First-principles data

[rev-vdW-DF2] TiSi(210) slab with one F atom substituted at the Ti site 0.8 Å below its Si/Ti-terminated surface, axes b < c < a, F relaxes off the site (remark: metastable, as the impurity lies lower away from the site): height of F above the clean surface's top atoms = 0.49 Å, displacement of F from the lattice site = 2.11 Å, distance from F to the nearest Si = 1.80 Å, distance from F to the nearest Ti = 2.19 Å, Bader charge of F = -0.86 e, largest displacement of a host atom = 0.16 Å
[r²SCAN+rVV10] Ge-doped polar orthorhombic ZrO₂ (Pca2₁) with Ge on 6.25% of cation sites, (001) thin film under -3% biaxial strain, one quasirandom Zr₃₀Ge₂O₆₄ supercell: effective coordination number of Ge = 5.7, mean bond length of Ge = 1.916 Å, effective coordination number of Zr = 6.7, mean bond length of Zr = 2.119 Å, effective coordination number of O = 3.3, mean bond length of O = 2.100 Å
[PBEsol on r²SCAN geometries] an extra Sr atom in organosilicate glass (SiCOH) with CH2 as a quarter of its bridges, charge +2, Fermi level at mid-gap, mean over cells' lowest sites (remark: not checked against measurements; the glass is a bond-switching model): solution energy (against bulk Sr) = -0.98 eV, solution energy (against a free Sr atom) = -2.79 eV
[transition-state theory on rev-vdW-DF2//r²SCAN+rVV10] bare Mo(110), reaction [C4H9S]* + MoCl5 → Cl* + [C4H9S]MoCl4* at a full inhibitor layer of butanethiol (bound by BuSH → C4H9S* + ½ H2; 5.9 per nm²), 1.54 nm² cell, gas at 10 Pa (remark: not checked against measurements; each molecule is taken to wait as the bound ion; from a constrained structure, not a true saddle; the adsorbed precursor is ionized, so this holds only at about one per cell; the product can fall back, so it assumes a further step that takes 1 s; the rate leaves out the wait in a deeper state, so may be far too fast; the top may be a constrained point on the way into the layer; with estimated vibrations): log10 of the net rate per site in s⁻¹, ignoring competing reactions (250 °C) = -18.3, log10 of the net rate per site in s⁻¹, ignoring competing reactions (400 °C) = -14.4, log10 of the net rate per site in s⁻¹, ignoring competing reactions (550 °C) = -11.9